Computed values

r2SCAN with a full core hole run on In-Ga-Zn oxide (amorphous, 4:2:3 metal atomic ratio), mean spectrum of 48 random O atoms, defect-free, 1 eV broadening, energy scale calibrated to ZnO's measured peak (remark: not checked against measurements; a learned potential made the glass) finished: cross-section at the top of the only O K-edge NEXAFS peak = 0.89 Mb
r2SCAN with a full core hole run on In-Ga-Zn oxide (amorphous, 2:2:1 metal atomic ratio), O atom (neighbours Ga at 1.88 Å (which has 4 O), Ga at 1.90 Å (4 O), In at 2.12 Å (6 O)), defect-free, quenched sample 7, 1 eV broadening, energy scale calibrated to ZnO's measured peak (remark: not checked against measurements; a learned potential made the glass) finished: O K-edge absorption cross section at the 1st of 3 peaks = 1.22 Mb, O K-edge XAS intensity at the top of peak 2 of 3 (as a cross section) = 0.98 Mb, O K-edge NEXAFS cross section at the 3rd of 3 maxima = 0.35 Mb
LAK with a full core hole on r2SCAN geometries run on amorphous In-Ga-Zn oxide (In:Ga:Zn = 2:3:1), O atom (neighbours Ga at 1.97 Å (which has 5 O), Ga at 2.02 Å (5 O), In at 2.29 Å (6 O), In at 2.31 Å (6 O)), defect-free, quenched sample 2, rearranged to a lower form, 1 eV broadening, energy scale calibrated to ZnO's measured peak (remark: not checked against measurements; a learned potential made the glass) finished: O K-edge absorption cross section at the 1st of 3 peaks = 1.55 Mb, O K-edge XAS intensity at the top of peak 2 of 3 (as a cross section) = 0.73 Mb, O K-edge NEXAFS cross section at the 3rd of 3 maxima = 0.53 Mb
r2SCAN with a full core hole run on amorphous Ga-Zn-O with Ga:Zn = 5:1, O atom (neighbours Ga at 1.83 Å (which has 4 O), Ga at 1.87 Å (4 O), Ga at 1.99 Å (5 O)), defect-free, quenched sample 4, 1 eV broadening, energy scale calibrated to ZnO's measured peak (remark: not checked against measurements; a learned potential made the glass) finished: O K-edge absorption cross section at the 1st of 4 peaks = 1.05 Mb, O K-edge XAS intensity at the top of peak 2 of 4 (as a cross section) = 1.01 Mb, O K-edge NEXAFS cross section at the 3rd of 4 maxima = 0.76 Mb, O K-edge NEXAFS peak height (absolute cross section, 4th of 4 peaks) = 0.44 Mb
LAK with a full core hole on r2SCAN geometries run on amorphous In-Ga-O with In:Ga = 1:1, O atom (neighbours Ga at 1.87 Å (which has 4 O), In at 2.22 Å (6 O), In at 2.23 Å (5 O), In at 2.45 Å (6 O)), defect-free, quenched sample 5, 1 eV broadening, energy scale calibrated to ZnO's measured peak (remark: not checked against measurements; a learned potential made the glass) finished: O K-edge absorption cross section at the 1st of 4 peaks = 0.93 Mb, O K-edge XAS intensity at the top of peak 2 of 4 (as a cross section) = 0.85 Mb, O K-edge NEXAFS cross section at the 3rd of 4 maxima = 0.77 Mb, O K-edge NEXAFS peak height (absolute cross section, 4th of 4 peaks) = 0.39 Mb
LAK with a full core hole on r2SCAN geometries run on amorphous In-Ga-Zn oxide (In:Ga:Zn = 1:4:1), O atom (neighbours Ga at 1.84 Å (which has 4 O), Ga at 1.88 Å (4 O), In at 2.15 Å (6 O)), defect-free, quenched sample 8, 1 eV broadening, energy scale calibrated to ZnO's measured peak (remark: not checked against measurements; a learned potential made the glass) finished: O K-edge absorption cross section at the 1st of 2 peaks = 1.03 Mb, O K-edge XAS intensity at the top of peak 2 of 2 (as a cross section) = 0.89 Mb
r2SCAN with a full core hole run on In-Ga-Zn oxide (amorphous, 10:1:1 metal atomic ratio), O atom (neighbours In at 2.09 Å (which has 5 O), In at 2.13 Å (5 O), In at 2.22 Å (6 O), In at 2.60 Å (6 O)), defect-free, quenched sample 6, 1 eV broadening, energy scale calibrated to ZnO's measured peak (remark: not checked against measurements; a learned potential made the glass) finished: O K-edge absorption cross section at the 1st of 3 peaks = 0.78 Mb, O K-edge XAS intensity at the top of peak 2 of 3 (as a cross section) = 0.97 Mb, O K-edge NEXAFS cross section at the 3rd of 3 maxima = 0.98 Mb
r2SCAN with a full core hole run on In-Ga-Zn oxide (amorphous, 1:1:2 metal atomic ratio), O atom (neighbours Zn at 1.83 Å (which has 4 O), Zn at 1.90 Å (4 O), In at 2.04 Å (5 O)), defect-free, quenched sample 6, 1 eV broadening, energy scale calibrated to ZnO's measured peak (remark: not checked against measurements; a learned potential made the glass) finished: O K-edge absorption cross section at the 1st of 2 peaks = 1.19 Mb, O K-edge XAS intensity at the top of peak 2 of 2 (as a cross section) = 0.40 Mb
r2SCAN with half a core hole run on amorphous Ga-Zn-O with Ga:Zn = 1:5, O atom (neighbours Zn at 1.80 Å (which has 3 O), Ga at 1.91 Å (4 O), Zn at 2.08 Å (4 O); 2.21 Å from the defect) at an O vacancy (charge +2; the missing O was bonded to 1 Ga and 3 Zn; nearest metals Ga at 2.0 Å, Zn at 2.1 Å, Zn at 2.6 Å, Zn at 2.7 Å and Ga at 3.2 Å), 1 eV broadening, energy scale calibrated to ZnO's measured peak (remark: not checked against measurements; a learned potential made the glass) finished: O K-edge absorption cross section at the 1st of 4 peaks = 0.98 Mb, O K-edge XAS intensity at the top of peak 2 of 4 (as a cross section) = 1.14 Mb, O K-edge NEXAFS cross section at the 3rd of 4 maxima = 0.58 Mb, O K-edge NEXAFS peak height (absolute cross section, 4th of 4 peaks) = 0.72 Mb
r2SCAN with a full core hole run on a-InGaZnO4 at a low density of 5.53 g/cm³, O atom (of a hydroxyl; neighbours Zn at 1.98 Å (which has 4 O), In at 2.15 Å (5 O), In at 2.49 Å (6 O); H at 1.020 Å; 1.02 Å from the defect) at interstitial H (charge +1; as a hydroxyl; nearest metals Zn at 2.3 Å, Ga at 2.5 Å, In at 2.6 Å, Zn at 2.8 Å and In at 2.9 Å), 1 eV broadening, energy scale calibrated to ZnO's measured peak (remark: not checked against measurements; a learned potential made the glass) finished: O K-edge absorption cross section at the 1st of 3 peaks = 0.79 Mb, O K-edge XAS intensity at the top of peak 2 of 3 (as a cross section) = 1.10 Mb, O K-edge NEXAFS cross section at the 3rd of 3 maxima = 1.13 Mb
r2SCAN with a full core hole run on In-Ga-Zn oxide (amorphous, 1:2:1 metal atomic ratio), O atom (neighbours Ga at 1.81 Å (which has 4 O), Ga at 1.86 Å (4 O)), defect-free, quenched sample 8, 1 eV broadening, energy scale calibrated to ZnO's measured peak (remark: not checked against measurements; a learned potential made the glass) finished: O K-edge absorption cross section at the 1st of 4 peaks = 0.91 Mb, O K-edge XAS intensity at the top of peak 2 of 4 (as a cross section) = 0.82 Mb, O K-edge NEXAFS cross section at the 3rd of 4 maxima = 0.81 Mb, O K-edge NEXAFS peak height (absolute cross section, 4th of 4 peaks) = 0.41 Mb
LAK with a full core hole on r2SCAN geometries run on amorphous In-Zn-O with In:Zn = 1:3, O atom (neighbours Zn at 1.98 Å (which has 4 O), Zn at 2.02 Å (4 O), In at 2.17 Å (5 O), In at 2.37 Å (6 O)), defect-free, quenched sample 6, 1 eV broadening, energy scale calibrated to ZnO's measured peak (remark: not checked against measurements; a learned potential made the glass) finished: O K-edge absorption cross section at the 1st of 3 peaks = 0.91 Mb, O K-edge XAS intensity at the top of peak 2 of 3 (as a cross section) = 0.85 Mb, O K-edge NEXAFS cross section at the 3rd of 3 maxima = 0.41 Mb